Computed values

crystal; symmetry; functional; hydrogenic donor ionization energy E_D [meV]; a_B* of a hydrogen-like donor [angstrom]; static dielectric constant for point-charge screening
ZnIn3AsSe4; P1, no. 1; r²SCAN+rVV10; 13.9; 47.4; 10.9
BaAlBO4; Cm, no. 8; r2SCAN; 131.9; 6.4; 9.4
Ba2LuAgO4 (barium lutetium silver oxide); P4/mmm, no. 123; r2SCAN; 52.2; 5.2; 31.4
MgCd2Te3 (magnesium cadmium telluride); Cc, no. 9; r²SCAN+rVV10; 23.6; 33.2; 9.2
NaBa4B3N6; Im-3m, no. 229; r2SCAN; 35.2; 12.3; 16.6
AgCuCdSiSe4; I-4, no. 82; r2SCAN; 12.5; 52.2; 11.1
SrSnS3 (strontium tin sulfide); Pnma, no. 62; r2SCAN; 43.8; 9.7; 16.8
GaSnS3 (gallium tin sulfide); P-31m, no. 162; r²SCAN+rVV10; 10.6; 42.3; 16.4